Simulation summary

| Crystal | Space group | Method | Volume per atom [Å3/atom] |
|---|---|---|---|
| Tl$_2$CaGeS$_4$ | I$\bar{4}$2m, no. 121 | HSE06 hybrid DFT | 26.2 |
| CsAuHgTe$_2$ | Cmme, no. 67 | LDA+U | 34.1 |
| ordered ScSe$_{0.5}$S$_{0.5}$ | R$\bar{3}$m, no. 166 | DFT-LDA | 17.8 |
| TiSi | P4/mmm, no. 123 | GAM | 13.2 |